At the r²SCAN+rVV10 level, TaCl5 on dehydrated amorphous SiO2 with strained, exposed Si and 1.4 free OH/nm² (coverage 0.69 per nm², intact) (remark: one small patch, and a learned potential made the glass; the surface is metastable, as it has a lower form; at best metastable, as a reacted form is lower in r2SCAN+rVV10; a bond of the surface opens) shows a surface deformation energy of 2.08 eV, a deformation energy of the adsorbate of 1.00 eV, an E_int between the deformed adsorbate and surface of -4.39 eV, a nonlocal dispersion contribution to the adsorption energy of -0.58 eV, a change in vibrational zero-point energy (ZPE) due to adsorption of 0.02 eV and a largest harmonic wavenumber of the adsorbed species of 423 cm⁻¹.